At the DFT (r2SCAN) level, MoSi2-type OsAl2 shows a lowest optical phonon at the zone centre (negative if imaginary) of 257.7 cm⁻¹, a mean lattice thermal conductivity at 300 K of 23.75 W/(m K), a lattice thermal conductivity across the c axis at 300 K of 23.90 W/(m K), a lattice thermal conductivity along the c axis at 300 K of 23.45 W/(m K) and a mean lattice thermal conductivity at 300 K with a single isotope of each element of 24.16 W/(m K).

According to MACE-MPA-0 (machine-learned potential), YScGe2O7 (C2) (biaxial ε_∥ = -1.6%, (001) plane) has a lowest optical phonon at the zone centre (negative if imaginary) of 75.38 cm⁻¹.

According to hybrid DFT (HSE06), ZnAu2Al (P4/mmm) has a lowest optical phonon at the zone centre (negative if imaginary) of 46.37 cm⁻¹.

According to DFT-PBEsol, HfPt2Ag (I4/mmm) has a lowest optical phonon at the zone centre (negative if imaginary) of 119.3 cm⁻¹, a resistivity from phonons at 300 K (in the basal plane) of 11.47 μΩ cm, a resistivity from phonons at 300 K (along c) of 5.022 μΩ cm, an electron-phonon coupling constant λ of 0.152 and an electrons' mean free path at 300 K of 19.30 nm.